First-principles data

Crystal	Symmetry	Theory	Formation energy from the elements [eV atom⁻¹]
SnAu2Sr5	No. 140	DFT (r2SCAN)	-0.69